DFT results

When barium and tantalum co-doped tetragonal-phase HfO2 (P42/nmc), at 3.12% and 6.25% of cation sites, respectively (stress-free, one quasi-random Hf29Ta2BaO64 cell) is calculated with DFT-LDA (remark: not checked against measurements; the tetragonal cell is distorted, and is tetragonal only on average), the average high-frequency dielectric constant ε∞ is 5.26. When Ho-substituted polar orthorhombic ZrO2 with Ho on 18.8% of cation sites and 4.69% of the O sites vacant to compensate it (stress-free, one quasi-random Zr26Ho6O61 cell) is calculated with DFT (PBEsol) (remark: not checked against measurements; the polar phase is strongly distorted; a more distorted form of the stress-free polar phase is lower), the average high-frequency dielectric constant ε∞ is 5.24.